Computed values

Crystal, Symmetry, Functional, Remark, Transverse speed of sound in a polycrystal [km/s], Elastic Debye temperature [K]
Si5 Sn3, I-42m, PBEsol, -, 3.211, 362.8
Fe2 Mg3 Mn1 Pt6, Cmmm, MACE-MPA-0 (machine-learned potential), not the ground state, 2.330, 313.3
Ag1 Cd1 Cu1 Ge1 S2 Te2, P1, PBEsol, -, 1.860, 213.7
Co3 Mn1 Ni1, Cm, MACE-MPA-0 (machine-learned potential), -, 3.241, 478.3
In4Ge2TeS, I-4, MACE-MPA-0 (machine-learned potential), -, 1.697, 181.0
Ag1 In1 Ti3 Zr3, R3, SevenNet-l3i5 (machine-learned potential), -, 1.912, 237.1
As3 Cd2 Ge2 P1, C2, PET-MAD-S 1.6 (machine-learned potential), -, 2.382, 272.5
NiPt3Al8, Pm-3m, SevenNet-0 (machine-learned potential), -, 1.750, 229.6
O12 Pb1 Se4 Sn1, P-1, MACE-MPA-0 (machine-learned potential), -, 1.583, 205.1
Cd2 S2 Se3 Zn3, Imm2, PBEsol, -, 2.107, 247.1
Be1 Cd1 Ge2 P4, I-4, PET-OMAD-S (machine-learned potential), -, 3.227, 396.7
Li2CuVS3Se, Cm, HSEsol, -, 1.836, 211.8
Ca1 O4 Sr3, P-43m, rigid-ion Morse (force field), -, 1.304, 158.1
Au1 C1 Fe1 Mn1, P2/m, PET-OMat-S (machine-learned potential), -, 2.394, 351.3
Ba1 In2 O6 Sr1, Fm-3m, LDA, -, 2.942, 406.3
Mn2IrGe, P4/mmm, HSE06, -, 2.497, 339.8